Computed values

crystal; symmetry; case; experimental value; functional; remark; result
Sn2VSSe5; P3m1; -; -; rev-vdW-DF2; -; energy of formation -0.43 eV per atom
Cr2CN; Ama2; -; -; DFT (r2SCAN); -; volume 8.2 Å³ per atom
Ti2CoMg; F-43m; -; -; DFT (PBEsol); doubtful: a reported test of magnetic order or of stability may not show what is said of it; largest spin moment on one atom 0.800 μB
Li2CaZrAs4; P4mm; +0.75% biaxial strain in the (110) plane; -; DFT (r2SCAN); -; "density of states within about 0.2 eV of the Fermi level 0.315 states/eV per atom; energy relative to the unstrained cell 0.652 meV/atom; mean in-plane stress, positive in tension 0.887 GPa"
Nb2Co3Ag2; R3m; -; -; MACE-MPA-0 (machine-learned potential); -; energy of formation 0.31 eV per atom
Eu2Pt6Si; C2/m; -; -; DFT (PBEsol); -; energy of formation -0.88 eV per atom
Ta2WS2Se4; P3m1; -; -; r2SCAN+D3(BJ); -; energy of formation -0.88 eV per atom
CsGeTaS5; P-1; +3.6% biaxial strain in the (001) plane, other dimensions held; unstrained CsGeTaS5 (triclinic): band gap = 1.99 eV; hybrid DFT (HSE06); -; calculated band gap 2.03 eV
Nb2Mo5; C2/m; -3% biaxial strain in the (001) plane; -; hybrid DFT (HSE06); -; calculated band gap 0.00 eV
MnOs3Al2; Cmmm; at 8 GPa; -; TASK; -; calculated band gap 0.00 eV
Ti4MnSe8; R-3m; -; -; DFT (PBEsol); -; volume 20.4 Å³ per atom
C4H5IN2O; P-1; -; -; r2SCAN+D3(BJ); -; longest distance from I to its first shell of neighbours 2.058 Å
Nb3Mo2VC2N4; Cm; -; -; HSE12s; -; volume 10.1 Å³ per atom
ordered Ga0.875Al0.125S; P3m1; +2% biaxial strain in the (0001) plane, other dimensions held; -; TASK; -; calculated smallest direct gap 2.519 eV
HfIr3; Pm-3m; -; -; PET-OMat-S (machine-learned potential); -; "longitudinal speed of sound in a polycrystal 4.883 km/s; transverse speed of sound in a polycrystal 2.790 km/s; elastic Debye temperature 369.5 K"
K2BaMnV2O8; P-3m1; +2% biaxial strain in the (11-20) plane, other dimensions held; -; DFT (r2SCAN); doubtful: the result may have an error that comes from the set-up or the analysis; mean electron mass 1.95 electron masses
ordered Mg0.5Cd0.5Sn2O3; Pm; +1% biaxial strain in the (001) plane; -; TM; -; calculated band gap 0.30 eV
ordered LaRhSi0.5Ge0.5N; Imma; at 2.5 GPa; -; DFT (r2SCAN); -; density of states within about 0.4 eV of the Fermi level 0.336 states/eV per atom
CsSnBr3; P4/mbm; +1.5% biaxial strain in the (001) plane; -; M06-2X; -; calculated smallest direct gap 3.359 eV
hexagonal Gd2O3; P-3m1; +1.5% biaxial strain in the (10-10) plane, other dimensions held; -; HSE06+BSE; doubtful; binding energy of the lowest direct exciton 0.777 eV
HfTi2Al2N5; R-3m; -; -; PET-OMat-S (machine-learned potential); -; volume 9.7 Å³ per atom
TaRu3; Pmm2; -; -; DFT (r2SCAN); -; energy of formation -0.12 eV per atom
Hf2SnO; Cc; -; -; DFT (r2SCAN); -; mean distance from the Sn site to its 2 nearest neighbours 3.081 Å
Co5Pb; Cmmm; -; -; DFT-LDA; -; net moment 0.99 μB per atom
CaCu2Sn2; Cmcm; -; -; revTPSS; -; density of states within about 0.2 eV of the Fermi level 0.336 states/eV per atom
BaCaBiF; P4/nmm; -; -; PET-MAD-S 1.6 (machine-learned potential); -; volume 30.5 Å³ per atom
rock-salt HgSe; Fm-3m; started as I4/mmm; HgSe (F-43m): formation enthalpy = -43.3 kJ/mol; MS2; -; energy of formation -0.10 eV per atom
AgCo5Al6; Cmmm; -; -; DFT (PBEsol); -; "density of states within about 0.4 eV of the Fermi level 0.500 states/eV per atom; spin polarisation near the Fermi level 14.55 %; shear modulus (Hill average) 80.13 GPa; Young's modulus (Hill average) 208.1 GPa; largest spin moment on one atom 0.487 μB; Poisson's ratio (Hill average) 0.298"
CuCdAlS3; Cm; -; -; optB88-vdW; doubtful: it includes the strain energy of another functional's geometry; energy of formation -1.00 eV per atom
VCu3; P63/mmc; -; -; SevenNet-l3i5 (machine-learned potential); -; volume 12.5 Å³ per atom
Ag3Zn; Fm-3m; on the lattice of Li3Zn; -; AM05; -; calculated band gap 0.00 eV
ordered CoPSe0.75S0.25; R3; +3% biaxial strain in the (11-20) plane, other dimensions held; -; SCAN0; -; calculated smallest direct gap 3.023 eV